Computed values

We ran SCAN+rVV10 on TaNbPd (P4/nmm) (-1.5% biaxial strain in the (001) plane) and found that its average DOS within approximately ±0.2 eV of the Fermi level is 0.699 states/eV per atom.

We ran rSCAN on SbAlBP3 (Imm2) and found that its average DOS within approximately ±0.2 eV of the Fermi level is 0.181 states/eV per atom.

We ran DFT-PBEsol on CuMg4PdPt2 (R-3m, rhombohedral) and found that its average DOS within approximately ±0.2 eV of the Fermi level is 0.336 states/eV per atom, its Hill-averaged shear modulus GH is 25.58 GPa, its Hill Young's modulus EH is 71.24 GPa, its C11 is 187.1 GPa, its C12 is 83.66 GPa and its C13 is 60.24 GPa.

When Cr8Ru (I4/mmm, tetragonal) (biaxial ε∥ = -1.5%, (001) plane) is calculated with DFT-PBEsol, the average DOS within approximately ±0.2 eV of the Fermi level is 0.983 states/eV per atom, the strain energy per atom is 9.591 meV/atom and the direction-averaged in-plane stress σip (positive for tension) is -9.008 GPa.

We ran vdW-DF2 on Fe2ZnSi (P4/mmm) and found that its average DOS within approximately ±0.2 eV of the Fermi level is 0.883 states/eV per atom, its average Fermi velocity is 2.830 10⁵ m/s, its degree of spin polarisation around EF is -67.63 % and its largest single-site spin moment (m_max) is 0.707 Bohr magnetons.

We ran DFT (r2SCAN) on BGa3N3P (Cm, monoclinic) (under an applied pressure of 9 GPa) and found that its average DOS within approximately ±0.2 eV of the Fermi level is 0.017 states/eV per atom.

We ran DFT-PBEsol on Fe5NiPt4 (P4/mmm, tetragonal) and found that its average DOS within approximately ±0.2 eV of the Fermi level is 0.691 states/eV per atom, its degree of spin polarisation around EF is -40.73 %, its Hill-averaged shear modulus GH is 109.4 GPa, its Hill Young's modulus EH is 282.8 GPa, its C11 is 449.9 GPa and its C12 is 85.56 GPa.

We ran hybrid DFT (HSE06) on FeNiPt2 (P-1, triclinic) and found that its average DOS within approximately ±0.2 eV of the Fermi level is 0.296 states/eV per atom, its degree of spin polarisation around EF is -11.43 % and its largest single-site spin moment (m_max) is 3.660 Bohr magnetons.

We ran hybrid DFT (HSE06) on GaNi4SbZr2 (P-3m1, trigonal) (-1% axial strain in the [1-100] direction) and found that its average DOS within approximately ±0.2 eV of the Fermi level is 0.402 states/eV per atom, its strain energy per atom is 0.907 meV/atom and its uniaxial normal stress (compression negative) is -2.035 GPa.

When V5W2 (R-3m, rhombohedral) (in the Ta5W2 lattice) is calculated with DFT-PBEsol, the average DOS within approximately ±0.2 eV of the Fermi level is 1.532 states/eV per atom.

When La2ScAg (I4/mmm) (on the lattice of La2YAg) is calculated with DFT-PBEsol, the average DOS within approximately ±0.2 eV of the Fermi level is 1.343 states/eV per atom.

When AuCo2PdPt4 (P4mm, tetragonal) is calculated with LDA (VWN), the average DOS within approximately ±0.2 eV of the Fermi level is 1.152 states/eV per atom, the degree of spin polarisation around EF is -30.57 % and the largest single-site spin moment (m_max) is 1.897 Bohr magnetons.

When CaPdSn2 (Cmcm) is calculated with r2SCAN-L, the average DOS within approximately ±0.2 eV of the Fermi level is 0.353 states/eV per atom.

When MnP-type AsMo (+0.75% axial strain in the [010] direction) is calculated with DFT (r2SCAN), the average DOS within approximately ±0.2 eV of the Fermi level is 0.539 states/eV per atom, the strain energy per atom is 0.539 meV/atom and the uniaxial normal stress (compression negative) is 1.316 GPa.

We ran LDA+U on GdPdSn (P-62m, hexagonal) (in the GdPdAl lattice) and found that its average DOS within approximately ±0.2 eV of the Fermi level is 0.343 states/eV per atom, its degree of spin polarisation around EF is 13.02 % and its largest single-site spin moment (m_max) is 6.930 Bohr magnetons.

We ran DFT-PBEsol on AuPb3Rh4 (P4/mmm, tetragonal) and found that its average DOS within approximately ±0.2 eV of the Fermi level is 0.414 states/eV per atom.